First-principles data

- aqueous [Mo(OH)5(H2O)]⁻, octahedral, triplet: ωB97M-V/SMD//B3LYP-D4 with 12 explicit outer waters mean total intrinsic atomic orbital charge on the outer waters -0.33 e
- aqueous [Cr(H2O)6]³⁺, octahedral, quartet: ωB97M-V/SMD//B3LYP-D4 with 12 explicit outer waters mean total intrinsic atomic orbital charge on the outer waters 1.02 e
- [MoO(OH)₂(H₂O)₃]⁺(aq), octahedral coordination, spin doublet: ωB97M-V/SMD//B3LYP-D4 with 12 explicit outer waters mean total intrinsic atomic orbital charge on the outer waters 0.42 e
- [Ti(OH)₂(H₂O)₄]⁺(aq), octahedral coordination, spin doublet: ωB97M-V/SMD//B3LYP-D4 with 12 explicit outer waters mean total intrinsic atomic orbital charge on the outer waters 0.33 e